Computed values

compound, symmetry, case, theory, hydrolysis reaction energy ΔE for AsH3 generation [eV per H₂O]
trigonal HgAs2, No. 164, anion: As, r2SCAN+rVV10, 0.64
orthorhombic SiAs2, Pbam, anion: As, r2SCAN+rVV10, -1.41
ZrAs, Fm-3m, anion: As, DFT-r2SCAN, -1.05
Rb2As3, Fmmm, anion: As, r2SCAN+rVV10, -0.22